First-principles data

As on Si's site next to B on C's site in 4H-SiC [P63mc] (4H polytype, charge +1, spin 1/2, on the quasi-cubic site of C and the quasi-cubic site of Si, about C1 symmetry, nucleus: Si with 3 C at 1.87 to 1.91 Å and 1 B at 1.98 Å, 1.98 Å from the atom with the most spin) was studied in PBEsol on HSE06 geometries (remark: probably depends on the cell's size), where its net spin on the atom (in its Voronoi cell) equals 0.037 electrons. A substitutional Ga atom paired with interstitial Ni (Ga_Si–Ni_i) in diamond cubic Si [Fd-3m] (charge 0, spin 1/2, about Cs symmetry, nucleus: Si with 4 Si at 2.34 to 2.36 Å, 4.51 Å from the atom with the most spin, mean of 2 alike) was studied in PBEsol on HSE06 geometries, where its net spin on the atom (in its Voronoi cell) equals 0.019 electrons. Within DD-PBE0 on HSE06 geometries, a S-on-As substitution paired with a vacancy on the Ga sublattice (S_As–V_Ga) in zinc-blende GaAs [F-43m] (charge 0, spin 1, about Cs symmetry, nucleus: Ga with 4 As at 2.44 to 2.47 Å, 2.44 Å from the atom with the most spin, mean of 2 alike) (remark: the ground state is unsure) is found to have a net spin on the atom (in its Voronoi cell) of 0.013 electrons. Within DD-PBE0 on HSE06 geometries, an Os-on-Zr substitution (Os_Zr) in monoclinic ZrO2 (charge +2, spin 1, about C1 symmetry, nucleus: Os with 7 O at 1.88 to 2.10 Å, part of the defect and with the most spin) is found to have a net spin on the atom (in its Voronoi cell) of 1.329 electrons. Lu on Hf's site next to W on Hf's site in monoclinic HfO2 [P21/c] (charge -1, spin 1, about C1 symmetry, nucleus: Hf with 7 O at 2.00 to 2.28 Å, 3.39 Å from the atom with the most spin) was studied in PBEsol on HSE06 geometries, where its net spin on the atom (in its Voronoi cell) equals 0.019 electrons. A Sc-on-Al substitution paired with an Y-on-Al substitution (Sc_Al–Y_Al) in wurtzite AlN (charge -1, spin 1/2, about C1 symmetry, nucleus: Sc with 4 N at 2.04 to 2.11 Å, part of the defect and with the most spin) was studied in DD-PBE0 on HSE06 geometries, where its net spin on the atom (in its Voronoi cell) equals 0.341 electrons. Within r2SCAN on HSE06 geometries, a C-vacancy complex (C_Ge–V_Ge) in diamond-cubic Ge [Fd-3m] (at the measured lattice, charge -1, spin 1/2, about Cs symmetry, nucleus: Ge with 4 Ge at 2.44 to 2.45 Å, 6.43 Å from the atom with the most spin) (remark: sensitive to the k-mesh) is found to have a net spin on the atom (in its Voronoi cell) of 0.010 electrons. Within DD-PBE0 on HSE06 geometries, interstitial Zn (Zn_i) in zinc-blende SiGe [F-43m] (an ordered alloy, charge +1, spin 1/2, about Td symmetry, nucleus: Si with 4 Ge at 2.40 Å, 4.63 Å from the atom with the most spin, mean of 12 alike) is found to have a net spin on the atom (in its Voronoi cell) of 0.012 electrons. Within DFT-HSE06, a La-on-Hf substitution paired with an Y-on-Zr substitution (La_Hf–Y_Zr) in ZrHfO4 [Pc] (polar orthorhombic phase, Hf and Zr in alternate (001) planes, charge -1, spin 1/2, about C1 symmetry, nucleus: Hf with 7 O at 2.02 to 2.22 Å, 2.2 Å from the atom with the most spin) (remark: this charge is never the stable one; the defect's images may have set the spin's place) is found to have a net spin on the atom (in its Voronoi cell) of -0.019 electrons, a net s spin on the atom (in its PAW sphere) of -0.001 electrons, a net p spin on the atom (in its PAW sphere) of -0.001 electrons and a net d spin on the atom (in its PAW sphere) of -0.018 electrons. Within r2SCAN on HSE06 geometries, an In-on-Sn substitution paired with an In-on-Sn substitution (In_Sn–In_Sn) in rutile SnO2 [P42/mnm] (charge +1, spin 3/2, about C1 symmetry, nucleus: Sn with 6 O at 2.01 to 2.17 Å, 3.79 Å from the atom with the most spin) (remark: a lower, rearranged state exists; a state with opposed spins is lower; the ground state is unsure) is found to have a net spin on the atom (in its Voronoi cell) of -0.007 electrons.